When MoO2Cl2 on a-HfO2 with 6.7 F per nm² (adsorbed as the whole molecule, 0.84 per square nanometre) is calculated with r²SCAN+rVV10 (remark: not checked against measurements; one small patch, and a learned potential made the glass; the surface is metastable, as it has a lower form; at best metastable, as a reacted form is lower in r2SCAN+rVV10), the adsorption energy, defined as E(adsorbate/surface) − E(surface) − E(free adsorbate) is -1.47 eV.

We ran r²SCAN+rVV10 on HNMe2 adsorbed on hydroxylated α-Al2O3(0001), with 15.3 bridging OH per nm² (adsorbed as the whole molecule, 0.73 per square nanometre) (remark: not checked against measurements) and found that its adsorption energy, defined as E(adsorbate/surface) − E(surface) − E(free adsorbate) is -0.63 eV.

When HF adsorbed on amorphous SiO2 with 4.1 Si-CH3 per nm² (coverage 0.69 per nm², intact) is calculated with HSE06-D3//r²SCAN+rVV10 (remark: not checked against measurements; one small patch, and a learned potential made the glass), the adsorption energy, defined as E(adsorbate/surface) − E(surface) − E(free adsorbate) is -0.39 eV.

We ran r²SCAN+rVV10//rev-vdW-DF2 on MoO2I2 adsorbed on Mo(110) (remark: the same calculation in rev-vdW-DF2 missed its lab check) and found that its energy of adsorption (negative = exothermic) is -7.00 eV and its formation energy w.r.t. Mo(s) + HI(g) + H2O(g) + H2(g) is -7.41 eV.

We ran rev-vdW-DF2 on the C2H4/Ni(111) adsorption system (remark: this method missed its lab check) and found that its energy of adsorption (negative = exothermic) is -1.10 eV and its formation energy referenced to gas-phase CH4 and H2 is 1.25 eV.

We ran r²SCAN+rVV10 on tBuNH2 adsorbed on Si(100)-(2×1), with one H on each dimer atom (coverage 0.85 per nm², intact) (remark: not checked against measurements) and found that its adsorption energy, defined as E(adsorbate/surface) − E(surface) − E(free adsorbate) is -0.32 eV.

We ran r²SCAN+rVV10//rev-vdW-DF2 on HCOOH adsorbed on Ru(0001) precovered with 11.8 O per nm² (1.02 nm² cell) (remark: the same calculation in rev-vdW-DF2 missed its lab check on clean surfaces) and found that its energy of adsorption (negative = exothermic) is -0.87 eV and its ΔΔE_ads vs. clean surface (positive = weaker binding) is 0.15 eV.

We ran rev-vdW-DF2//r²SCAN+rVV10 on Ti(NMe2)4 adsorbed on hydroxylated monoclinic ZrO2(-111), with 4.5 bridging OH per nm² (coverage 0.75 per nm², intact) (remark: not checked against measurements; a bond of the surface opens) and found that its adsorption energy, defined as E(adsorbate/surface) − E(surface) − E(free adsorbate) is -1.26 eV.